Relaxed structures from a DFT study of these cases:
- a 2-atom Co cluster on bare IrO2(110)
- a single Co adatom on bare IrO2(110)
- a 3-atom Co cluster on bare IrO2(110)
- a 4-atom Co cluster on bare IrO2(110)
- a 5-atom Co cluster on bare IrO2(110)
- a 6-atom Co cluster on bare IrO2(110)

They can include metastable forms and reference structures, such as a clean host or a free molecule. Learned potentials proposed many of the starting structures, and made any amorphous part.

A slab (CoIr36O72, net moment 1.8 μB), relaxed in r2SCAN+rVV10 with the first 36 atoms held:
109
Lattice="11.395 0 0 -4.3741 10.5221 0 0 0 27.2" pbc="T T F"
O 0 0 2
O 8.767 1.754 2
O 6.139 3.507 2
O 3.51 5.261 2
O 0.882 7.015 2
O -1.746 8.768 2
O 2.398 0.748 3.21
Ir 4.383 0.877 3.21
Ir 10.081 0.877 3.21
O 6.369 1.006 3.21
O -0.23 2.501 3.21
Ir 1.755 2.63 3.21
Ir 7.453 2.63 3.21
O 3.741 2.76 3.21
O 8.536 4.255 3.21
Ir -0.873 4.384 3.21
Ir 4.824 4.384 3.21
O 1.112 4.514 3.21
O 5.908 6.008 3.21
Ir 2.196 6.138 3.21
Ir 7.894 6.138 3.21
O -1.516 6.267 3.21
O 3.28 7.762 3.21
Ir -0.432 7.892 3.21
Ir 5.266 7.892 3.21
O 7.251 8.021 3.21
O 0.652 9.516 3.21
Ir -3.06 9.645 3.21
Ir 2.638 9.645 3.21
O 4.623 9.775 3.21
O 0 0 4.419
O 8.767 1.754 4.419
O 6.139 3.507 4.419
O 3.51 5.261 4.419
O 0.882 7.015 4.419
O -1.746 8.768 4.419
O 4.535 1.104 5.127
O 1.908 2.853 5.125
O -0.743 4.569 5.126
O 8.055 6.379 5.115
O 5.386 8.082 5.126
O 2.784 9.872 5.125
Ir 5.747 0.077 6.346
O 2.038 0.205 6.276
Ir 3.122 1.829 6.346
O -0.591 1.957 6.272
Ir 0.493 3.582 6.342
O 8.171 3.717 6.27
Ir -2.146 5.344 6.336
O 5.552 5.465 6.27
Ir 6.641 7.084 6.336
O 2.916 7.22 6.272
Ir 4 8.844 6.342
O 0.289 8.976 6.276
Ir 0.054 0.078 6.365
Ir 8.819 1.833 6.37
Ir 6.191 3.585 6.372
Ir 3.563 5.34 6.37
O -1.052 6.962 6.441
Ir 0.933 7.094 6.365
O 7.715 8.716 6.441
Ir -1.693 8.847 6.375
O 6.833 1.702 6.456
O 4.205 3.455 6.456
O 1.576 5.208 6.451
O 5.087 10.469 6.451
O 7.889 6.131 7.538
O 4.332 0.799 7.571
O 1.706 2.557 7.562
O -0.932 4.304 7.558
O 5.214 7.806 7.558
O 2.589 9.571 7.562
O 0.115 0.187 8.316
O 8.88 1.932 8.322
O 6.26 3.69 8.329
O 3.631 5.434 8.322
O 1.011 7.193 8.316
O -1.629 8.944 8.341
Ir 4.509 1.065 9.474
O 6.491 1.19 9.515
Ir 1.882 2.815 9.461
O 3.863 2.943 9.515
Ir -0.751 4.56 9.462
O 1.23 4.69 9.511
O -1.377 6.438 9.529
Ir -0.279 8.063 9.548
Ir 5.381 8.072 9.462
O 7.356 8.214 9.529
Ir 2.759 9.833 9.461
Ir -2.961 9.852 9.548
O 4.74 9.95 9.51
O 2.521 0.935 9.631
Ir 10.194 1.062 9.552
O -0.11 2.681 9.607
Ir 7.576 2.818 9.562
Ir 4.95 4.57 9.562
Ir 2.324 6.313 9.551
Ir 8.01 6.312 9.588
O 3.4 7.943 9.608
O 0.778 9.702 9.63
O 8.659 4.439 9.651
O 6.032 6.192 9.651
O 0.095 0.162 10.724
O 8.87 1.905 10.723
O 6.245 3.667 10.732
O 3.61 5.415 10.723
O 0.995 7.165 10.724
O -1.664 8.891 10.813
Co -2.608 7.47 11.55

A slab (CoIr36O72, net moment 1.5 μB), relaxed in r2SCAN+rVV10 with the first 36 atoms held:
109
Lattice="11.395 0 0 -4.3741 10.5221 0 0 0 27.2" pbc="T T F"
O 0 0 2
O 8.767 1.754 2
O 6.139 3.507 2
O 3.51 5.261 2
O 0.882 7.015 2
O -1.746 8.768 2
O 2.398 0.748 3.21
Ir 4.383 0.877 3.21
Ir 10.081 0.877 3.21
O 6.369 1.006 3.21
O -0.23 2.501 3.21
Ir 1.755 2.63 3.21
Ir 7.453 2.63 3.21
O 3.741 2.76 3.21
O 8.536 4.255 3.21
Ir -0.873 4.384 3.21
Ir 4.824 4.384 3.21
O 1.112 4.514 3.21
O 5.908 6.008 3.21
Ir 2.196 6.138 3.21
Ir 7.894 6.138 3.21
O -1.516 6.267 3.21
O 3.28 7.762 3.21
Ir -0.432 7.892 3.21
Ir 5.266 7.892 3.21
O 7.251 8.021 3.21
O 0.652 9.516 3.21
Ir -3.06 9.645 3.21
Ir 2.638 9.645 3.21
O 4.623 9.775 3.21
O 0 0 4.419
O 8.767 1.754 4.419
O 6.139 3.507 4.419
O 3.51 5.261 4.419
O 0.882 7.015 4.419
O -1.746 8.768 4.419
O 4.531 1.092 5.122
O 1.879 2.808 5.122
O -0.728 4.603 5.115
O 8.009 6.32 5.123
O 5.408 8.108 5.123
O 2.783 9.862 5.123
Ir 5.743 0.065 6.339
O 2.031 0.195 6.276
Ir 3.115 1.82 6.335
O -0.603 1.956 6.278
Ir 0.478 3.578 6.332
O 8.176 3.702 6.279
Ir -2.138 5.323 6.334
O 5.539 5.457 6.276
Ir 6.624 7.082 6.338
O 2.911 7.21 6.274
Ir 3.995 8.835 6.34
O 0.284 8.963 6.272
Ir 0.044 0.07 6.366
Ir 8.812 1.821 6.375
O 4.198 3.446 6.441
Ir 6.185 3.575 6.365
O 1.571 5.197 6.433
Ir 3.555 5.33 6.366
O -1.061 6.954 6.433
Ir 0.927 7.082 6.368
O 7.708 8.706 6.443
Ir -1.7 8.836 6.367
O 6.827 1.691 6.451
O 5.079 10.46 6.451
O 1.695 2.546 7.55
O -0.84 4.439 7.542
O 4.326 0.794 7.551
O 7.836 6.044 7.557
O 5.212 7.809 7.553
O 2.58 9.557 7.559
O 0.107 0.147 8.315
O 8.871 1.908 8.337
O 6.228 3.662 8.311
O 3.611 5.42 8.318
O 0.982 7.162 8.325
O -1.638 8.92 8.318
Ir 4.506 1.053 9.45
Ir 10.224 1.033 9.546
O 6.477 1.169 9.544
Ir 1.888 2.816 9.45
Ir 7.531 2.805 9.535
O 3.863 2.936 9.521
Ir 4.942 4.575 9.544
Ir 8.02 6.33 9.46
Ir 5.388 8.076 9.452
O 7.371 8.202 9.518
Ir -2.929 9.826 9.545
Ir 2.757 9.821 9.463
O 2.521 0.929 9.576
O -0.092 2.669 9.591
O 8.646 4.433 9.626
Ir -0.73 4.578 9.569
O 1.237 4.688 9.58
O 6.033 6.193 9.582
Ir 2.317 6.32 9.557
O -1.399 6.445 9.582
O 3.402 7.939 9.583
Ir -0.311 8.068 9.557
O 0.769 9.689 9.576
O 4.737 9.947 9.55
O 0.122 0.16 10.717
O 6.244 3.68 10.714
O 3.631 5.431 10.716
O 0.997 7.185 10.726
O -1.632 8.944 10.716
O 8.901 1.98 10.805
Co 9.731 3.503 11.493

A slab (CoIr36O72, net moment 2.4 μB), relaxed in RPBE with the first 36 atoms held:
109
Lattice="11.395 0 0 -4.3741 10.5221 0 0 0 27.2" pbc="T T F"
O 0 0 2
O 8.767 1.754 2
O 6.139 3.507 2
O 3.51 5.261 2
O 0.882 7.015 2
O -1.746 8.768 2
O 2.398 0.748 3.21
Ir 4.383 0.877 3.21
Ir 10.081 0.877 3.21
O 6.369 1.006 3.21
O -0.23 2.501 3.21
Ir 1.755 2.63 3.21
Ir 7.453 2.63 3.21
O 3.741 2.76 3.21
O 8.536 4.255 3.21
Ir -0.873 4.384 3.21
Ir 4.824 4.384 3.21
O 1.112 4.514 3.21
O 5.908 6.008 3.21
Ir 2.196 6.138 3.21
Ir 7.894 6.138 3.21
O -1.516 6.267 3.21
O 3.28 7.762 3.21
Ir -0.432 7.892 3.21
Ir 5.266 7.892 3.21
O 7.251 8.021 3.21
O 0.652 9.516 3.21
Ir -3.06 9.645 3.21
Ir 2.638 9.645 3.21
O 4.623 9.775 3.21
O 0 0 4.419
O 8.767 1.754 4.419
O 6.139 3.507 4.419
O 3.51 5.261 4.419
O 0.882 7.015 4.419
O -1.746 8.768 4.419
O 4.522 1.085 5.182
O 1.896 2.833 5.179
O -0.746 4.561 5.177
O 8.044 6.362 5.169
O 5.38 8.076 5.177
O 2.77 9.853 5.179
O 2.024 0.181 6.349
O -0.605 1.934 6.342
O 8.157 3.694 6.338
O 5.536 5.442 6.338
O 2.9 7.199 6.342
O 0.273 8.953 6.349
Ir 0.038 0.05 6.434
Ir 5.729 0.053 6.432
Ir 3.106 1.804 6.432
Ir 8.804 1.808 6.439
Ir 0.477 3.557 6.424
Ir 6.174 3.56 6.441
Ir -2.168 5.316 6.421
Ir 3.547 5.316 6.439
Ir 0.914 7.069 6.434
Ir 6.623 7.054 6.421
Ir -1.712 8.82 6.445
Ir 3.983 8.821 6.424
O 6.816 1.675 6.53
O 4.187 3.43 6.53
O 1.558 5.183 6.524
O -1.074 6.934 6.511
O 7.697 8.685 6.511
O 5.07 10.443 6.524
O 4.315 0.775 7.696
O 1.694 2.538 7.686
O -0.945 4.283 7.673
O 7.872 6.105 7.663
O 5.2 7.786 7.673
O 2.575 9.553 7.686
O 0.085 0.135 8.443
O 8.847 1.883 8.448
O 3.599 5.385 8.448
O 0.975 7.145 8.443
O 6.223 3.634 8.456
O -1.664 8.891 8.47
Ir 1.841 2.745 9.638
Ir -0.792 4.491 9.627
Ir 5.334 8.007 9.627
Ir 2.711 9.768 9.638
Ir 4.465 0.999 9.656
Ir 10.15 0.995 9.727
O 6.446 1.125 9.715
Ir 7.535 2.758 9.738
O 3.821 2.877 9.715
Ir 4.911 4.508 9.738
O 1.188 4.619 9.699
Ir 2.28 6.247 9.727
O -1.412 6.365 9.704
Ir -0.328 7.989 9.726
O 7.302 8.155 9.704
Ir -3.01 9.778 9.726
O 4.692 9.885 9.699
O -0.148 2.617 9.818
Ir 7.985 6.274 9.829
O 3.356 7.882 9.817
O 2.481 0.867 9.854
O 8.624 4.384 9.865
O 5.995 6.139 9.866
O 0.731 9.639 9.854
O 0.043 0.087 10.933
O 8.819 1.83 10.929
O 6.199 3.599 10.941
O 3.561 5.339 10.929
O 0.946 7.088 10.933
O -1.756 8.752 11.023
Co -2.689 7.351 11.854

A slab (Co2Ir36O72, net moment 4.9 μB), relaxed in r2SCAN+rVV10 with the first 36 atoms held:
110
Lattice="11.395 0 0 -4.3741 10.5221 0 0 0 27.2" pbc="T T F"
O 0 0 2
O 8.767 1.754 2
O 6.139 3.507 2
O 3.51 5.261 2
O 0.882 7.015 2
O -1.746 8.768 2
O 2.398 0.748 3.21
Ir 4.383 0.877 3.21
Ir 10.081 0.877 3.21
O 6.369 1.006 3.21
O -0.23 2.501 3.21
Ir 1.755 2.63 3.21
Ir 7.453 2.63 3.21
O 3.741 2.76 3.21
O 8.536 4.255 3.21
Ir -0.873 4.384 3.21
Ir 4.824 4.384 3.21
O 1.112 4.514 3.21
O 5.908 6.008 3.21
Ir 2.196 6.138 3.21
Ir 7.894 6.138 3.21
O -1.516 6.267 3.21
O 3.28 7.762 3.21
Ir -0.432 7.892 3.21
Ir 5.266 7.892 3.21
O 7.251 8.021 3.21
O 0.652 9.516 3.21
Ir -3.06 9.645 3.21
Ir 2.638 9.645 3.21
O 4.623 9.775 3.21
O 0 0 4.419
O 8.767 1.754 4.419
O 6.139 3.507 4.419
O 3.51 5.261 4.419
O 0.882 7.015 4.419
O -1.746 8.768 4.419
O 4.494 1.024 5.126
O 1.878 2.808 5.116
O -0.78 4.54 5.119
O 8.007 6.328 5.124
O 5.389 8.078 5.129
O 2.767 9.825 5.127
Ir 5.738 0.052 6.342
O 2.02 0.188 6.292
Ir 3.104 1.811 6.333
O -0.598 1.935 6.287
Ir 0.484 3.559 6.324
O 8.159 3.691 6.285
Ir -2.156 5.32 6.33
O 5.532 5.446 6.287
Ir 6.613 7.072 6.348
O 2.908 7.198 6.289
Ir 3.992 8.822 6.349
O 0.278 8.949 6.287
Ir 0.04 0.056 6.379
O 6.821 1.679 6.439
Ir 8.81 1.808 6.366
O 4.193 3.433 6.422
Ir 6.177 3.565 6.362
O 1.563 5.188 6.419
Ir 3.55 5.318 6.374
O -1.065 6.941 6.432
Ir 0.924 7.071 6.363
O 7.7 8.695 6.446
Ir -1.708 8.825 6.365
O 5.076 10.447 6.447
O 1.762 2.649 7.531
O -0.927 4.308 7.528
O 4.323 0.789 7.552
O 7.844 6.063 7.556
O 5.214 7.814 7.577
O 2.592 9.57 7.564
O 0.091 0.125 8.348
O 8.855 1.871 8.32
O 6.245 3.65 8.313
O 3.605 5.397 8.342
O 0.984 7.167 8.315
O -1.663 8.874 8.315
Ir -0.795 4.546 9.425
Ir 4.519 1.012 9.456
O 6.491 1.139 9.526
O -0.157 2.672 9.549
Ir 1.843 2.788 9.528
Ir 7.559 2.774 9.548
O 3.865 2.885 9.489
Ir 4.949 4.507 9.546
O 1.178 4.679 9.488
Ir 2.272 6.298 9.55
Ir 7.979 6.285 9.467
O -1.431 6.415 9.527
Ir 5.363 8.031 9.495
Ir -2.952 9.741 9.544
Ir 2.759 9.783 9.473
Ir 10.167 1.047 9.56
O 8.628 4.404 9.591
O 6 6.145 9.634
O 3.382 7.902 9.647
Ir -0.328 8.037 9.551
O 7.335 8.148 9.58
O 0.77 9.655 9.613
O 4.736 9.914 9.589
O 2.525 0.869 9.661
O 8.857 1.901 10.726
O 6.221 3.604 10.721
O 0.946 7.121 10.726
O -1.643 8.894 10.727
O 0.184 0.241 10.836
O 3.534 5.276 10.822
Co 1.532 1.398 11.459
Co 2.599 3.864 11.59

A slab (Co2Ir36O72, net moment 4.9 μB), relaxed in r2SCAN+rVV10 with the first 36 atoms held:
110
Lattice="11.395 0 0 -4.3741 10.5221 0 0 0 27.2" pbc="T T F"
O 0 0 2
O 8.767 1.754 2
O 6.139 3.507 2
O 3.51 5.261 2
O 0.882 7.015 2
O -1.746 8.768 2
O 2.398 0.748 3.21
Ir 4.383 0.877 3.21
Ir 10.081 0.877 3.21
O 6.369 1.006 3.21
O -0.23 2.501 3.21
Ir 1.755 2.63 3.21
Ir 7.453 2.63 3.21
O 3.741 2.76 3.21
O 8.536 4.255 3.21
Ir -0.873 4.384 3.21
Ir 4.824 4.384 3.21
O 1.112 4.514 3.21
O 5.908 6.008 3.21
Ir 2.196 6.138 3.21
Ir 7.894 6.138 3.21
O -1.516 6.267 3.21
O 3.28 7.762 3.21
Ir -0.432 7.892 3.21
Ir 5.266 7.892 3.21
O 7.251 8.021 3.21
O 0.652 9.516 3.21
Ir -3.06 9.645 3.21
Ir 2.638 9.645 3.21
O 4.623 9.775 3.21
O 0 0 4.419
O 8.767 1.754 4.419
O 6.139 3.507 4.419
O 3.51 5.261 4.419
O 0.882 7.015 4.419
O -1.746 8.768 4.419
O 4.276 0.697 5.125
O 1.623 2.428 5.115
O -0.999 4.214 5.12
O 7.75 5.944 5.124
O 5.13 7.69 5.128
O 2.511 9.44 5.126
O 6.74 1.556 6.28
Ir 3.021 1.687 6.333
O 4.104 3.311 6.285
Ir 0.4 3.436 6.327
O 1.485 5.058 6.278
Ir 9.156 5.198 6.333
O -1.149 6.82 6.278
Ir 6.53 6.95 6.35
O 7.617 8.572 6.28
O 4.992 10.323 6.282
Ir 1.283 10.452 6.342
O 1.941 0.059 6.43
Ir 8.722 1.682 6.364
O -0.689 1.814 6.428
Ir 6.092 3.438 6.367
O 8.078 3.568 6.44
Ir 3.466 5.191 6.381
Ir 0.84 6.942 6.367
Ir -1.793 8.699 6.363
Ir 3.909 8.698 6.351
O 0.196 8.827 6.442
Ir 6.975 10.452 6.375
O 5.45 5.322 6.457
O 2.824 7.073 6.457
O 1.736 2.604 7.535
O -0.83 4.457 7.535
O 4.438 0.958 7.554
O 7.936 6.204 7.563
O 5.31 7.959 7.582
O 2.683 9.707 7.569
O 8.646 1.576 8.317
O 6.056 3.368 8.318
O 0.792 6.866 8.32
O -1.857 8.593 8.316
O 6.914 10.356 8.342
O 3.408 5.098 8.35
Ir -1.012 4.226 9.431
O 2.313 0.563 9.49
Ir 4.291 0.676 9.454
O -0.373 2.351 9.505
Ir 1.631 2.469 9.529
O 8.414 4.096 9.535
O 0.965 4.358 9.543
Ir 7.77 5.978 9.471
Ir 5.155 7.723 9.499
O 0.557 9.329 9.526
Ir 2.537 9.454 9.475
Ir 9.944 0.718 9.552
O 6.266 0.819 9.613
Ir 7.339 2.454 9.556
Ir 4.756 4.217 9.552
O 5.802 5.856 9.586
Ir 2.054 5.971 9.564
O -1.639 6.102 9.593
O 3.177 7.58 9.595
Ir -0.543 7.713 9.551
O 7.142 7.861 9.638
Ir -3.141 9.462 9.553
O 4.513 9.602 9.648
O 3.659 2.568 9.662
O 8.674 1.624 10.729
O 6.041 3.333 10.733
O 0.759 6.847 10.73
O -1.823 8.624 10.725
O 3.326 4.958 10.838
O 6.993 10.478 10.825
Co 2.722 3.307 11.493
Co 0.848 1.408 11.591

A slab (Co2Ir36O72, net moment 3.9 μB), relaxed in r2SCAN+rVV10 with the first 36 atoms held:
110
Lattice="11.395 0 0 -4.3741 10.5221 0 0 0 27.2" pbc="T T F"
O 0 0 2
O 8.767 1.754 2
O 6.139 3.507 2
O 3.51 5.261 2
O 0.882 7.015 2
O -1.746 8.768 2
O 2.398 0.748 3.21
Ir 4.383 0.877 3.21
Ir 10.081 0.877 3.21
O 6.369 1.006 3.21
O -0.23 2.501 3.21
Ir 1.755 2.63 3.21
Ir 7.453 2.63 3.21
O 3.741 2.76 3.21
O 8.536 4.255 3.21
Ir -0.873 4.384 3.21
Ir 4.824 4.384 3.21
O 1.112 4.514 3.21
O 5.908 6.008 3.21
Ir 2.196 6.138 3.21
Ir 7.894 6.138 3.21
O -1.516 6.267 3.21
O 3.28 7.762 3.21
Ir -0.432 7.892 3.21
Ir 5.266 7.892 3.21
O 7.251 8.021 3.21
O 0.652 9.516 3.21
Ir -3.06 9.645 3.21
Ir 2.638 9.645 3.21
O 4.623 9.775 3.21
O 0 0 4.419
O 8.767 1.754 4.419
O 6.139 3.507 4.419
O 3.51 5.261 4.419
O 0.882 7.015 4.419
O -1.746 8.768 4.419
O 4.506 1.044 5.125
O 1.899 2.84 5.114
O -0.766 4.561 5.118
O 8.02 6.35 5.123
O 5.405 8.102 5.127
O 2.779 9.843 5.126
Ir 5.737 0.051 6.342
O 2.021 0.188 6.286
Ir 3.104 1.81 6.334
O -0.598 1.936 6.28
Ir 0.483 3.558 6.324
O 8.16 3.691 6.276
Ir -2.157 5.319 6.33
O 5.531 5.447 6.281
Ir 6.612 7.072 6.348
O 2.908 7.197 6.283
Ir 3.991 8.821 6.349
O 0.278 8.95 6.281
Ir 0.039 0.056 6.38
O 6.819 1.678 6.44
Ir 8.809 1.807 6.366
O 4.193 3.431 6.426
Ir 6.177 3.565 6.362
O 1.561 5.187 6.423
Ir 3.549 5.316 6.374
O -1.066 6.939 6.434
Ir 0.924 7.071 6.362
Ir -1.709 8.824 6.366
O 7.7 8.694 6.451
O 5.075 10.446 6.451
O 1.757 2.641 7.535
O -0.95 4.277 7.53
O 4.307 0.761 7.556
O 7.828 6.039 7.559
O 5.201 7.794 7.58
O 2.577 9.548 7.567
O 0.095 0.132 8.349
O 8.856 1.873 8.319
O 6.247 3.652 8.312
O 3.607 5.402 8.342
O 0.985 7.17 8.315
O -1.661 8.876 8.315
Ir -0.793 4.548 9.423
Ir 4.52 1.015 9.454
O 6.493 1.141 9.515
Ir 1.843 2.791 9.528
Ir 7.561 2.777 9.547
O 3.865 2.888 9.483
Ir 4.95 4.508 9.546
O 1.179 4.681 9.479
Ir 2.272 6.299 9.55
Ir 7.98 6.288 9.465
O -1.43 6.416 9.518
Ir 5.364 8.033 9.496
Ir -2.95 9.743 9.546
Ir 2.76 9.786 9.471
Ir 10.167 1.049 9.561
O -0.157 2.674 9.551
O 8.628 4.406 9.592
O 6 6.146 9.632
O 3.381 7.903 9.645
Ir -0.327 8.039 9.551
O 7.336 8.149 9.576
O 0.771 9.656 9.615
O 4.738 9.915 9.583
O 2.527 0.872 9.669
O 8.858 1.902 10.726
O 6.223 3.607 10.72
O 0.948 7.124 10.725
O -1.643 8.894 10.728
O 0.187 0.246 10.837
O 3.534 5.274 10.822
Co 1.531 1.405 11.464
Co 2.6 3.864 11.591

A slab (Co2Ir36O72, net moment 3.9 μB), relaxed in r2SCAN+rVV10 with the first 36 atoms held:
110
Lattice="11.395 0 0 -4.3741 10.5221 0 0 0 27.2" pbc="T T F"
O 0 0 2
O 8.767 1.754 2
O 6.139 3.507 2
O 3.51 5.261 2
O 0.882 7.015 2
O -1.746 8.768 2
O 2.398 0.748 3.21
Ir 4.383 0.877 3.21
Ir 10.081 0.877 3.21
O 6.369 1.006 3.21
O -0.23 2.501 3.21
Ir 1.755 2.63 3.21
Ir 7.453 2.63 3.21
O 3.741 2.76 3.21
O 8.536 4.255 3.21
Ir -0.873 4.384 3.21
Ir 4.824 4.384 3.21
O 1.112 4.514 3.21
O 5.908 6.008 3.21
Ir 2.196 6.138 3.21
Ir 7.894 6.138 3.21
O -1.516 6.267 3.21
O 3.28 7.762 3.21
Ir -0.432 7.892 3.21
Ir 5.266 7.892 3.21
O 7.251 8.021 3.21
O 0.652 9.516 3.21
Ir -3.06 9.645 3.21
Ir 2.638 9.645 3.21
O 4.623 9.775 3.21
O 0 0 4.419
O 8.767 1.754 4.419
O 6.139 3.507 4.419
O 3.51 5.261 4.419
O 0.882 7.015 4.419
O -1.746 8.768 4.419
O 4.265 0.684 5.125
O 1.607 2.401 5.115
O -1.006 4.2 5.119
O 7.739 5.929 5.123
O 5.117 7.67 5.128
O 2.503 9.429 5.126
O 6.742 1.56 6.275
Ir 3.023 1.689 6.333
O 4.105 3.312 6.279
Ir 0.402 3.439 6.324
O 1.487 5.06 6.272
Ir 9.16 5.202 6.33
O -1.146 6.823 6.27
Ir 6.533 6.952 6.348
O 7.618 8.575 6.275
Ir 3.911 8.701 6.349
O 4.995 10.325 6.276
Ir 1.285 10.456 6.342
O 1.944 0.061 6.433
Ir 8.724 1.684 6.362
O -0.688 1.818 6.431
Ir 6.094 3.441 6.365
O 8.082 3.571 6.441
Ir 3.467 5.192 6.378
Ir 0.842 6.945 6.365
Ir -1.791 8.701 6.361
O 0.198 8.832 6.446
Ir 6.977 10.454 6.373
O 5.451 5.325 6.458
O 2.826 7.076 6.458
O 1.742 2.617 7.535
O -0.809 4.49 7.529
O 4.454 0.981 7.554
O 7.954 6.227 7.558
O 5.322 7.978 7.579
O 2.698 9.729 7.565
O 8.649 1.581 8.313
O 6.058 3.369 8.313
O 3.412 5.104 8.348
O 0.793 6.869 8.317
O -1.851 8.595 8.311
O 6.916 10.361 8.34
Ir -1.01 4.227 9.422
O 2.314 0.564 9.483
Ir 4.293 0.678 9.452
Ir 9.947 0.725 9.547
O -0.374 2.355 9.479
Ir 1.627 2.468 9.527
Ir 7.341 2.457 9.548
O 8.416 4.098 9.518
Ir 4.76 4.222 9.545
O 0.966 4.359 9.547
Ir 7.772 5.981 9.463
Ir -0.54 7.715 9.545
Ir 5.158 7.726 9.494
O 0.56 9.329 9.513
Ir -3.14 9.462 9.545
Ir 2.54 9.457 9.469
O 6.269 0.822 9.61
O 5.806 5.86 9.575
Ir 2.055 5.972 9.559
O -1.635 6.104 9.588
O 3.179 7.582 9.584
O 7.145 7.863 9.63
O 4.517 9.607 9.643
O 3.661 2.572 9.668
O 8.677 1.631 10.722
O 6.048 3.343 10.726
O 0.765 6.853 10.724
O -1.82 8.631 10.718
O 3.336 4.97 10.835
O 7.002 10.476 10.82
Co 2.761 3.296 11.473
Co 0.906 1.367 11.595

A slab (Co2Ir36O72, net moment 5.6 μB), relaxed in r2SCAN+rVV10 with the first 36 atoms held:
110
Lattice="11.395 0 0 -4.3741 10.5221 0 0 0 27.2" pbc="T T F"
O 0 0 2
O 8.767 1.754 2
O 6.139 3.507 2
O 3.51 5.261 2
O 0.882 7.015 2
O -1.746 8.768 2
O 2.398 0.748 3.21
Ir 4.383 0.877 3.21
Ir 10.081 0.877 3.21
O 6.369 1.006 3.21
O -0.23 2.501 3.21
Ir 1.755 2.63 3.21
Ir 7.453 2.63 3.21
O 3.741 2.76 3.21
O 8.536 4.255 3.21
Ir -0.873 4.384 3.21
Ir 4.824 4.384 3.21
O 1.112 4.514 3.21
O 5.908 6.008 3.21
Ir 2.196 6.138 3.21
Ir 7.894 6.138 3.21
O -1.516 6.267 3.21
O 3.28 7.762 3.21
Ir -0.432 7.892 3.21
Ir 5.266 7.892 3.21
O 7.251 8.021 3.21
O 0.652 9.516 3.21
Ir -3.06 9.645 3.21
Ir 2.638 9.645 3.21
O 4.623 9.775 3.21
O 0 0 4.419
O 8.767 1.754 4.419
O 6.139 3.507 4.419
O 3.51 5.261 4.419
O 0.882 7.015 4.419
O -1.746 8.768 4.419
O 4.249 0.678 5.125
O 1.623 2.43 5.125
O -1.001 4.189 5.125
O 7.759 5.935 5.124
O 5.129 7.689 5.124
O 2.506 9.453 5.125
O 6.744 1.572 6.275
Ir 3.032 1.698 6.343
O 4.117 3.324 6.284
Ir 0.406 3.453 6.341
O 1.492 5.077 6.275
Ir 9.175 5.211 6.34
O -1.134 6.832 6.282
Ir 6.546 6.965 6.339
O 7.63 8.589 6.276
Ir 3.917 8.719 6.34
O 4.998 10.344 6.282
Ir 1.287 10.469 6.342
O 1.948 0.073 6.441
Ir 8.724 1.704 6.369
O -0.682 1.831 6.445
Ir 6.104 3.452 6.362
O 8.088 3.587 6.438
Ir 3.473 5.207 6.362
O 5.461 5.338 6.44
Ir 0.852 6.956 6.369
O 2.835 7.091 6.438
Ir -1.78 8.712 6.368
O 0.207 8.842 6.445
Ir 6.982 10.469 6.368
O 4.446 0.969 7.561
O 1.816 2.724 7.561
O -0.801 4.488 7.559
O 7.97 6.247 7.552
O 5.336 8.003 7.553
O 2.705 9.75 7.56
O 8.669 1.625 8.333
O 6.068 3.356 8.313
O 3.398 5.138 8.313
O 0.8 6.876 8.332
O -1.83 8.636 8.321
O 6.931 10.394 8.321
O 2.303 0.605 9.514
Ir 4.286 0.728 9.465
O -0.327 2.364 9.524
Ir 1.655 2.483 9.464
Ir -0.969 4.241 9.464
Ir 4.723 4.234 9.473
O 5.818 5.873 9.49
Ir 7.799 5.994 9.456
Ir 5.169 7.749 9.457
O 0.562 9.374 9.525
Ir -3.156 9.501 9.546
Ir 2.542 9.502 9.465
Ir 9.987 0.732 9.557
O 6.274 0.862 9.636
Ir 7.385 2.475 9.572
O 3.637 2.605 9.625
O 8.448 4.12 9.554
O 1.015 4.37 9.635
Ir 2.078 6.016 9.572
O -1.61 6.125 9.606
O 3.189 7.628 9.556
Ir -0.53 7.749 9.557
O 7.157 7.881 9.578
O 4.527 9.634 9.607
O 8.696 1.63 10.74
O 0.794 6.901 10.739
O -1.831 8.645 10.716
O 6.94 10.397 10.716
O 6.001 3.43 10.826
O 3.49 5.103 10.825
Co 4.924 4.532 11.897
Co 5.66 5.625 13.621
